Computed values

According to r²SCAN+rVV10, a single Hf adatom on clean TiC(100) has a distance to the nearest C atom (at the easiest hop's saddle) of 1.96 Å, a height above the clean surface's outermost atom (at the easiest hop's saddle) of 1.98 Å, a Bader charge (at the easiest hop's saddle) of 0.73 e and a magnitude of its Hirshfeld spin moment (at the easiest hop's saddle) of 1.17 μB.